Calculated properties

## Na2YSbTe4 in P2/m
N12-SX results
remark: doubtful
mean electron mass: 0.20 electron masses

## MgZn5S5Se in P3m1
DFT-PBEsol results
hole mass (harmonic mean over directions): 0.415 m_e